According to HISS, La2Fe3 (space group #164) has a calculated band-gap energy of 0.0 eV.
According to WC, a B_N center in Ba3CrN3 (space group #176) (1 out of 12) (remark: doubtful: it includes the strain energy of another functional's geometry) has an energy of substitution of 4.1 eV.
At the DFT-r2SCAN level, Pd2Mn3Ni2 (space group Fmm2) (remark: doubtful: it relaxed to a cell whose proportions differ from the given one's by over 8%) shows a V/N of 14 Å³ per atom.
According to SevenNet-0 (machine-learned potential), a N_O center (next to 2 Pt) in Ca2PtO4 (space group #55) (1 out of 16) has an energy of substitution of 3.6 eV.
At the optB88-vdW level, a V_Ni× center (site 1 of 3) in CoPtNi3Al3 (space group #6) (24-atom supercell) shows a mean density of states in a window of roughly ±0.4 eV centred on E_F of 0.606 states/eV per atom.
At the HSE03 level, the CuAlSTe (010) surface (space group #9) (15.9 Å thick layer) shows an E_vac − E_CBM of 3.8 eV.
At the DFT-r2SCAN level, Cs3NaAu2As2 (space group Pm) shows an electron effective mass m* of 0.45 m_0.
At the DFT-PBEsol level, the Ni3Sb2As2 (010) surface (space group #14) (9.5 Å thick layer) shows a surface energy σ of 0.9 J/m².